Simulation summary

formula, space group, system, functional, remark, ΔE_sub [eV]
orthorhombic PtNi2Cu5, Pbam, "Zn on the Pt site, 1 in 4", PET-OMat-S (machine-learned potential), -, -0.2
monoclinic tin disulfide (SnS2), C2/m, "Te on the S site, 1 in 24", r2SCAN+rVV10, doubtful: it includes the strain energy of another functional's geometry, 0.6
luzonite (Cu3AsS4), -, "Zn on the As site, 1 in 5", PET-MAD-S 1.6 (machine-learned potential), -, -1.0
trigonal Mg3Cu8In, P3m1, "Ca on the Mg site (next to 12 Cu, 1 In and 3 Mg), 1 in 9", r2SCAN meta-GGA, -, 0.1